Computed values

Q: What does ωB97M-V without VV10//ωB97X-D3(BJ) give for gaseous Te(SiMe3)Cl (name: chloro(trimethylsilyl)tellurium)?
A: The dipole moment is 3.18 D.

Q: What does ωB97X-D3(BJ) give for gaseous RhH2(C2H4)2(acac) (acac: acetylacetonate)?
A: The dipole moment is 0.59 D.

Q: What does scalar-relativistic r²SCAN give for a pair of neutral Nb and Os atoms in vacuum (lowest-lying state found, taken as positive with the positive pole at Os)?
A: The dipole moment (0.35 Å apart) is -0.78 D, the dipole moment (0.4 Å apart) is -2.29 D, the dipole moment (0.45 Å apart) is -3.40 D, the dipole moment (0.5 Å apart) is -1.03 D, the dipole moment (0.6 Å apart) is -3.97 D and the dipole moment (0.7 Å apart) is -5.03 D.

Task: estimate the scalar-relativistic r²SCAN result for a pair of neutral Mo and Te atoms in vacuum (lowest-lying state found, taken as positive with the positive pole at Te).
Answer: dipole moment (0.8 Å apart) 2.19 D, dipole moment (0.9 Å apart) 2.61 D, dipole moment (1 Å apart) 1.48 D, dipole moment (1.1 Å apart) 1.28 D, dipole moment (1.2 Å apart) 1.63 D and dipole moment (1.3 Å apart) 1.04 D

Q: What does PBE0-D3(BJ) give for gaseous SeF?
A: The dipole moment is 1.42 D, the HOMO energy is -7.00 eV, the calculated HOMO-LUMO gap is 2.57 eV, the zero-point energy is 4.2 kJ/mol, the standard entropy at 298 K is 234 J/(mol K) and the harmonic wavenumber of the strongest infrared band is 706 cm-1.

Q: What does scalar-relativistic r²SCAN give for a pair of neutral Mo and Ag atoms in vacuum (lowest-lying state found, taken as positive with the positive pole at Ag)?
A: The dipole moment (2.2 Å apart) is -1.31 D and the dipole moment (2.4 Å apart) is -1.31 D.

Task: estimate the PBE0-D3(BJ) result for gaseous ZnCl(dmae) (dmae: 2-dimethylaminoethoxo).
Answer: dipole moment 5.52 D, HOMO energy -7.10 eV, calculated HOMO-LUMO gap 6.56 eV, zero-point energy 383.9 kJ/mol, standard entropy at 298 K 418 J/(mol K) and harmonic wavenumber of the strongest infrared band 1144 cm-1

Q: What does PBE0-D3(BJ) give for gaseous Al(CH3)ClI?
A: The dipole moment is 1.88 D, the HOMO energy is -7.84 eV, the calculated HOMO-LUMO gap is 6.61 eV, the zero-point energy is 100.0 kJ/mol and the standard entropy at 298 K is 367 J/(mol K).

Task: estimate the ωB97M-V without VV10//ωB97X-D3(BJ) result for gaseous W(NO) (name: nitrosyltungsten) (remark: a ground state's spin is unsure; spin-contaminated).
Answer: dipole moment 5.19 D

Task: estimate the PBE0-D3(BJ) result for gaseous GaFCl2.
Answer: dipole moment 0.91 D, HOMO energy -9.77 eV, calculated HOMO-LUMO gap 7.57 eV, zero-point energy 12.3 kJ/mol, standard entropy at 298 K 323 J/(mol K) and harmonic wavenumber of the strongest infrared band 479 cm-1

Task: estimate the PBE0-D3(BJ) result for gaseous As(nPr)3.
Answer: dipole moment 0.93 D, HOMO energy -6.37 eV, calculated HOMO-LUMO gap 6.21 eV, zero-point energy 741.7 kJ/mol, standard entropy at 298 K 506 J/(mol K) and harmonic wavenumber of the strongest infrared band 3116 cm-1

Q: What does PBE0-D3(BJ) give for gaseous GeCl(OiPr)3?
A: The dipole moment is 0.14 D, the HOMO energy is -8.21 eV, the calculated HOMO-LUMO gap is 7.68 eV, the zero-point energy is 780.6 kJ/mol, the standard entropy at 298 K is 598 J/(mol K) and the harmonic wavenumber of the strongest infrared band is 1007 cm-1.